With r²SCAN, we obtain for trigonal hafnium titanium phosphide Hf3TiP4 [P3m1] a formation energy of -1.40 eV per atom.
With optPBE-vdW, we obtain for orthorhombic titanium ruthenium nickel germanide Ti2RuNiGe2 [Pmn2_1] a DOS within ~0.4 eV of E_F of 0.693 states/eV per atom.
With GGA-PBEsol, we obtain for rhombohedral Rh-Cu-Zn compound Rh2Cu2Zn3(0001) [R-3m] (12.0-Å-thick slab) a surface formation energy of 1.63 J/m^2.
Calculations on monoclinic barium gold arsenide BaAu4As2(100) [C2/m] (4.0-Å-thick slab) with r²SCAN yield an electron work function of 3.88 eV.